Q: What does r²SCAN+rVV10 give for a short-circuited metal-ferroelectric-metal capacitor of P4mm BaTiO3(001) with SrO-terminated SrRuO3(001) as the metal (9 cation planes thick, ending in TiO2, cubic perovskite SrRuO3 strained to fit the film, abrupt single-domain model, polarity named as it started) (remark: not checked against measurements)?
A: The bulk-averaged out-of-plane polar cation–anion offset Δz_bulk is 0.14 Å.

Task: estimate the r²SCAN+rVV10 result for a RuAl/Hf0.5Zr0.5O2/RuAl capacitor (polar Pca2_1 (001) film, (110) electrodes, short-circuited) (4 cation planes thick, ordered alloy, CsCl-type RuAl strained to fit the film, abrupt single-domain model, polarization counted from cubic fluorite) (remark: not checked against measurements).
Answer: bulk-averaged out-of-plane polar cation–anion offset Δz_bulk 0.29 Å

Task: estimate the r²SCAN+rVV10 result for the short-circuited Re(0001)/Pca2_1-Hf0.5Zr0.5O2(001)/Re(0001) heterostructure (8 cation planes thick, ordered alloy, hcp Re strained to fit the film, abrupt single-domain model, polarization counted from cubic fluorite) (remark: not checked against measurements).
Answer: bulk-averaged out-of-plane polar cation–anion offset Δz_bulk 0.29 Å

Task: estimate the r²SCAN+rVV10 result for a short-circuited TiN(111)/Zn0.67Mg0.33O(0001)/TiN(111) capacitor with a wurtzite film and N-terminated electrodes (8 cation planes thick, ordered alloy with zigzag chains of the rarer cation, rock-salt TiN strained to fit the film, abrupt single-domain model) (remark: not checked against measurements).
Answer: bulk-averaged out-of-plane polar cation–anion offset Δz_bulk 0.61 Å

Task: estimate the r²SCAN+rVV10 result for a short-circuited RuO2(100)/AlN(0001)/RuO2(100) capacitor with a wurtzite film and O-terminated electrodes (8 cation planes thick, rutile RuO2 strained to fit the film, single domain) (remark: not checked against measurements).
Answer: bulk-averaged out-of-plane polar cation–anion offset Δz_bulk 0.59 Å

Q: What does r²SCAN+rVV10 give for a tetragonal BaTiO3(001) thin film (space group P4mm) with chromium (001) top and bottom electrodes shorted together (16 cation planes thick, ending in TiO2 below and BaO above, bcc Cr strained to fit the film, single domain, polarized away from the top interface) (remark: not checked against measurements)?
A: The bulk-averaged out-of-plane polar cation–anion offset Δz_bulk is 0.14 Å.

Q: What does r²SCAN+rVV10 give for a shorted capacitor of tetragonal (P4mm) PbTiO3 (001) between Rh-ended RhAl(001) electrodes (17 cation planes thick, ending in PbO, CsCl-type RhAl strained to fit the film, abrupt single-domain model) (remark: not checked against measurements)?
A: The bulk-averaged out-of-plane polar cation–anion offset Δz_bulk is 0.41 Å.

Task: estimate the r²SCAN+rVV10 result for a short-circuited metal-insulator-metal stack (metal: Pt(111), insulator: wurtzite AlN(0001)) (6 cation planes thick, fcc Pt strained to fit the film, abrupt single-domain model) (remark: not checked against measurements).
Answer: bulk-averaged out-of-plane polar cation–anion offset Δz_bulk 0.59 Å

Q: What does r²SCAN+rVV10 give for a shorted capacitor of wurtzite AlN (0001) between Al(001) electrodes (8 cation planes thick, fcc Al strained to fit the film, abrupt single-domain model) (remark: not checked against measurements)?
A: The bulk-averaged out-of-plane polar cation–anion offset Δz_bulk is 0.59 Å.

Task: estimate the r²SCAN+rVV10 result for (0001)-oriented WZ AlN between two shorted LaNiO3(001) electrodes terminated by LaO planes (8 cation planes thick, cubic perovskite LaNiO3 strained to fit the film, abrupt single-domain model) (remark: not checked against measurements).
Answer: bulk-averaged out-of-plane polar cation–anion offset Δz_bulk 0.59 Å

Task: estimate the r²SCAN+rVV10 result for a short-circuited metal-ferroelectric-metal stack of orthorhombic Pca2_1 Hf0.5Zr0.5O2(001) with NiO2-terminated LaNiO3(001) on both sides (8 cation planes thick, ordered alloy, cubic perovskite LaNiO3 strained to fit the film, abrupt single-domain model, polarization counted from cubic fluorite) (remark: not checked against measurements).
Answer: bulk-averaged out-of-plane polar cation–anion offset Δz_bulk 0.29 Å

Task: estimate the r²SCAN+rVV10 result for a short-circuited metal-insulator-metal stack (metal: Al(111), insulator: wurtzite Al0.67Sc0.33N(0001)) (6 cation planes thick, ordered alloy with zigzag chains of the rarer cation, fcc Al strained to fit the film, abrupt single-domain model) (remark: not checked against measurements).
Answer: bulk-averaged out-of-plane polar cation–anion offset Δz_bulk 0.50 Å